{"compound": "α-cristobalite SiO2(101) with 4.9 single silanols per nm²", "system": "reaction O-Hf(C5H5)(NMe2)2* + H2O + H2O → O-Hf(C5H5)(NMe2)(OH)* + HNMe2 + H2O (co-reactant's ligand exchange; following O-H* + HfCp(NMe2)3 → O-Hf(C5H5)(NMe2)2* + HNMe2; the grafted Hf is bonded to one O of the surface), 1.63 nm² cell", "method": "HSE06-D3(BJ)//r2SCAN+rVV10", "remark": "r2SCAN+rVV10 missed its lab check on barriers", "activation barrier (from the adsorbed state) [eV]": 0.06, "transition-state energy (relative to the separated reactants) [eV]": -0.42, "reverse barrier (from the adsorbed products) [eV]": 0.89, "overall barrier (largest rise from any state to a later one, desorption included) [eV]": 0.81}
{"compound": "bare Ru(0001) surface", "system": "reaction Ru(dmpd)2 → C14H21Ru* + H* (by C-H scission; Ru(dmpd)2 = bis(2,4-dimethylpentadienyl)ruthenium), 1.01 nm² cell", "method": "rev-vdW-DF2//r2SCAN+rVV10", "remark": "r2SCAN+rVV10 missed its lab check on barriers; crowded by its periodic images; the adsorbed molecule has a nearly broken bond", "activation barrier (from the adsorbed state) [eV]": 0.06}
{"compound": "amorphous Ta2O5 with 4.7 OH groups per square nanometer and the Mo(CO)5 adsorbate left when Mo(CO)6 reacts and CO leaves", "system": "reaction Mo(CO)5* + H2 → Mo(CO)4(H2)* + CO, 1.27 nm² cell", "method": "ωB97M-V//r2SCAN+rVV10", "remark": "not checked against measurements; one patch of a glass that a learned potential made; the adsorbed and transition states count from slightly different forms of the surface; the ligand could probably leave far faster unaided; the reference surface relaxed to a lower form; the saddle may be that of another motion; the slab has a lower form", "activation barrier (from the adsorbed state) [eV]": 0.87}
{"compound": "hydrogen-terminated Si(001)-2×1 surface, in-plane strain −3.0% (positive = tensile)", "system": "reaction H* + H* → H2(g) (recombinative desorption) at the two atoms of one dimer (Si-H and Si-H), 2.22 nm² cell", "method": "ωB97M-V//r2SCAN+rVV10", "remark": "r2SCAN+rVV10 missed its lab check on barriers", "activation barrier [eV]": 2.92, "reverse barrier (from the adsorbed products) [eV]": 0.68}
{"compound": "Si0.5Ge0.5(100)-(2×1) with one Cl per dimer atom", "system": "etch step (*Si)SiCl3 + H(g) → *Si• + SiHCl3(g) (H• breaking the last Si-Si back bond; once the site has reacted with 2 Cl2), 1.22 nm² cell", "method": "r2SCAN+rVV10", "remark": "this method missed its lab check on barriers; includes the strain of a crowded layer; one random arrangement of the alloy; semilocal DFT tends to lower or remove radicals' barriers; the saddle covers only part of the step", "activation barrier (from the adsorbed state) [eV]": 0.33, "transition-state energy (relative to the separated reactants) [eV]": 0.26, "overall barrier (largest rise from any state to a later one, desorption included) [eV]": 0.33}
{"compound": "H-covered Ge(001)-2×1", "system": "reaction SiH2Cl2(g) + H* → SiH2Cl* + HCl(g) (exchange with a surface group; the two bonds swap partners) at a surface Ge atom, 2.56 nm² cell", "method": "ωB97M-V//r2SCAN+rVV10 with a CCSD(T) cluster correction", "remark": "not checked against measurements", "activation barrier (from the adsorbed state) [eV]": 1.97, "transition-state energy (relative to the separated reactants) [eV]": 1.61, "reverse barrier (from the adsorbed products) [eV]": 1.39, "overall barrier (largest rise from any state to a later one, desorption included) [eV]": 1.97}
{"compound": "clean InP (110) facet", "system": "reaction Ga(C2H5)3(g) → Ga(C2H5)2* + C2H5* (dissociative adsorption; Ga(C2H5)2 goes to the P atom and C2H5 to the In atom) at two top atoms that surface each other across a trough (bare In and bare P), 1.47 nm² cell", "method": "ωB97M-V//r2SCAN+rVV10", "remark": "r2SCAN+rVV10 missed its lab check on barriers", "activation barrier (from the adsorbed state) [eV]": 0.20, "transition-state energy (relative to the separated reactants) [eV]": -1.32, "reverse barrier [eV]": 0.09}
{"compound": "bilayer-stepped 4H-SiC(0001), otherwise H-saturated", "system": "reaction NH3(g) → NH2* + H* (dissociative adsorption; NH2 goes to the Si atom and H to the C atom) at an atom of a step's edge and the lower terrace's nearest (bare C and bare Si), 2.62 nm² cell", "method": "r2SCAN+rVV10", "remark": "this method missed its lab check on barriers; no saddle was found", "activation barrier (from the start of the path) [eV]": 0.00}
{"compound": "amorphous Si3N4 with 4.3 NH2 and 4.3 NH per nm²", "system": "reaction [C2H3O2]* + Hf(OiPr)4 → OiPr* + [C2H3O2]Hf(OiPr)3 (Hf(OiPr)4 = tetraisopropoxohafnium) at a full inhibitor layer of acetic acid (bound by AcOH + NH2* → C2H3O2* + NH3; 4.3 per nm²), less one molecule per cell,, 1.16 nm² cell", "method": "rev-vdW-DF2//r2SCAN+rVV10", "remark": "not checked against measurements; crowded by its periodic images; from a constrained structure, not a true saddle; its edge-sharing tetrahedra may be unusually reactive; one patch of a glass that a learned potential made; the slab has a lower form", "activation barrier (from the adsorbed state) [eV]": 1.98}
{"compound": "clean TiN (100) facet", "system": "reaction ZrCl4 → ZrCl3* + Cl* at a full inhibitor layer of butanethiol (bound by BuSH → C4H9S* + ½ H2; 5.6 per nm²), less one molecule per cell,, 1.78 nm² cell", "method": "optB88-vdW//r2SCAN+rVV10", "remark": "not checked against measurements; an unconfirmed saddle; its electronic state is in doubt; the inhibitors move aside, over an unknown barrier; the reference layer relaxed to a lower form", "activation barrier (from the adsorbed state) [eV]": 1.30}
{"compound": "amorphous HfO2 surface bearing 6.7 OH groups per nm²", "system": "reaction O-H* + MoCl5 → O-MoCl4* + HCl, 1.19 nm² cell", "method": "rev-vdW-DF2//r2SCAN+rVV10", "remark": "r2SCAN+rVV10 missed its lab check on barriers; includes a rearrangement of the surface; one patch of a glass that a learned potential made; the saddle may be that of another motion", "activation barrier (from the adsorbed state) [eV]": 0.82}
{"compound": "amorphous Al2O3 with 7.2 OH per nm²", "system": "reaction RuCpEt(CO)2 → Ru(C5H5)Et(CO)* + CO (RuCpEt(CO)2 = dicarbonyl(cyclopentadienyl)(ethyl)ruthenium), 1.11 nm² cell", "method": "rev-vdW-DF2//r2SCAN+rVV10", "remark": "r2SCAN+rVV10 missed its lab check on barriers; includes a surface proton's move; one patch of a glass that a learned potential made; the slab has a lower form", "activation barrier (from the adsorbed state) [eV]": 2.12}